Computed values

We ran r2SCAN+SOC on Cd4Pt2Ba (space group P4_2/mnm) (r2SCAN-relaxed structure) and found that its (ρ₀λ)_a, constant mean free path is 23.9 ×10⁻¹⁶ Ω m², its c-axis ρ₀λ figure of merit in the constant-mean-free-path approximation is 13.4 ×10⁻¹⁶ Ω m² and its product of bulk resistivity and electron mean free path ρ0λ (constant λ, conductivity averaged over directions) is 18.9 ×10⁻¹⁶ Ω m².

We ran DFT (r2SCAN) on a Zn atom (bonded to 4 O; to 5 O without the defect; 2.45 Å from the defect) at an O vacancy holding one H (charge -1; as H on metal; the missing O was bonded to 1 In and 3 Zn; nearest metals Zn at 1.8 Å, Zn at 2.1 Å, In at 2.2 Å, Zn at 2.4 Å and Zn at 3.3 Å) in In-Zn-O in the amorphous phase (In:Zn at. ratio 1:1) (remark: such values missed their lab check; a learned potential made the glass; it may ionize in a larger cell; metals trap two of the electrons, and in HSE06 such forms are almost never as stable as charge +1) and found that its ⁶⁷Zn C_Q is 24.4 MHz and its η (EFG) is 0.41.

When the band of the N-H stretch of hydrogen-bonded NH2 bonded to two Si (the higher in wavenumber of 2 such; one mode per cell) at the reacting site before the step N-MoF5* + N2H4 → N-MoF4(NHNH2)* + HF (earlier: MoF6 binds at N-H and loses F as HF; one surface proton had also moved) on β-Si3N4(0001) with 6.0 NH2 and 6.0 NH per nm² (1.5 nm² cell) is calculated with rev-vdW-DF2 (remark: not checked against measurements), the infrared band strength per cell for out-of-plane polarisation is 140 km/mol.

We ran LC-ωPBE-D3(BJ)/SMD//B3LYP-D4 on the aqueous cleavage of the Si-O bond of Si(OH)3-OSiH3 (a cluster model of SiO2) by water (helped by H3PO4) (3 further explicit waters, etchant at 1 mol/L, associative path) (remark: this method missed its lab check) and found that its complexation free energy at 25 °C (reactant complex minus separated reactants) is 12.9 kJ/mol, its free energy of the Si–O bond-forming transition state TS1 relative to the isolated reactants at 25 °C is 64.4 kJ/mol, its G_rel of the 1st intermediate (adduct, T = 25 °C, referenced to separated reactants) is 62.4 kJ/mol, its Gibbs energy ΔG of transition state 2 (transfer of hydrogen) relative to the infinitely separated reactants at 25 °C is 71.2 kJ/mol, its relative Gibbs energy of the adduct INT2 (25 °C, separated reactants as zero) is 70.1 kJ/mol and its G_rel of the 3rd intermediate (adduct, T = 25 °C, zero at isolated reactants) is 81.9 kJ/mol.